Computed values

Formula & Symmetry & System & observed & Theory & Result \\
\hline
AlCrRh$_4$Ga$_2$ & P4/mmm, No. 123 & pressurized to 12 GPa & - & HSE06 hybrid DFT & density of states within about 0.4 eV of the Fermi level 0.324 states/eV per atom; largest spin moment on one atom 3.256 μB \\
TiTaO$_4$ & I$\bar{4}$m2, No. 119 & (001) plane strained biaxially by -0.8% & - & r2SCAN meta-GGA & lattice constant a 3.879 Å; lattice constant c 9.963 Å; density 6.486 g/cm³; mean distance to the nearest neighbour 1.988 Å; shortest distance from Ta to its first shell of neighbours 1.981 Å; longest distance from Ta to its first shell of neighbours 1.992 Å \\
CdS$_2$O$_7$ (cadmium disulfate) & P$\bar{1}$, No. 2 & - & - & HSE06+BSE & binding energy of the lowest direct exciton 1.526 eV; refractive index at 589 nm with excitons 1.615 \\
Fe6IrSi & R-3m & on the lattice of Fe6IrGa & - & DFT (PBEsol) & elastic constant C13 109.0 GPa; elastic constant C33 370.3 GPa; elastic constant C44 61.74 GPa; largest spin moment on one atom 2.519 μB; Poisson's ratio (Hill average) 0.333; longitudinal speed of sound in a polycrystal 5.387 km/s \\
Fe$_5$Al$_4$Si & P4/mmm, No. 123 & - & - & BEEF-vdW & net magnetic moment 0.23 μB/atom \\
ZnSe (zinc(II) selenide) & R3m, No. 160 & - & ZnSe (F-43m): longitudinal speed of sound 4.58 km/s, transverse speed of sound 2.46 km/s; ZnSe (sphalerite, F-43m): Poisson's ratio 0.28 (CVD material) & DFT (PBEsol) & elastic constant C13 38.01 GPa; elastic constant C33 122.0 GPa; elastic constant C44 24.02 GPa; Poisson's ratio (Hill average) 0.309; longitudinal speed of sound in a polycrystal 4.379 km/s; transverse speed of sound in a polycrystal 2.303 km/s \\
Fe$_6$GaIn & P4/mmm, No. 123 & - & - & AM05 & calculated band gap 0.00 eV \\
GeBiTe$_3$ & R$\bar{3}$, No. 148 & - & - & MACE-MPA-0+D3(BJ) (machine-learned potential) & shear modulus (Hill average) 16.87 GPa; Young's modulus (Hill average) 43.25 GPa; elastic constant C11 60.98 GPa; elastic constant C12 18.17 GPa; elastic constant C13 21.96 GPa; elastic constant C33 51.37 GPa \\
C$_6$H$_{14}$CuN$_4$O$_{12}$ & P$\bar{1}$, No. 2 & - & - & BEEF-vdW & largest spin moment on one atom 0.649 μB \\
Cu$_2$Ge$_2$PBi$_3$ & C2, No. 5 & - & - & DFT (PBEsol) & formation energy 0.18 eV/atom \\
CuGa2Te4 & I-42m & started as Fmm2 & - & PET-OMAD-S (machine-learned potential) & elastic constant C44 23.40 GPa; Poisson's ratio (Hill average) 0.312; longitudinal speed of sound in a polycrystal 3.040 km/s; transverse speed of sound in a polycrystal 1.588 km/s; elastic Debye temperature 174.0 K \\
Xe & Fm-3m & - & - & PBEsol+D3 & volume 53.8 Å³/atom \\